Calculated properties

* triclinic InZn<sub>2</sub>F<sub>8</sub> (space group #2): r²SCAN+rVV10 shifted to the HSE06 gap refractive index at 589 nm (at 22° from a) 1.52, refractive index at 589 nm (at 43° from b) 1.50, refractive index at 589 nm (at 29° from c) 2.25
* Rb3La2SmTe6 (space group C2/m): r²SCAN+rVV10 shifted to the HSE06 gap refractive index at 589 nm (perpendicular to the ab plane) 2.54, refractive index at 589 nm (along b) 2.80, refractive index at 589 nm (along a) 2.80
* trigonal CsHoSe<sub>2</sub>O<sub>8</sub> (space group #147): r²SCAN shifted to the HSE06 gap refractive index at 589 nm (across c) 1.62, refractive index at 589 nm (along c) 1.64
* Ba2MnV2O8(OH) (space group P21/m): r²SCAN+U shifted to the HSE06 gap refractive index at 589 nm (along b) 1.99, refractive index at 589 nm (nearly perpendicular to the bc plane) 2.00, refractive index at 589 nm (at 9° from c) 2.08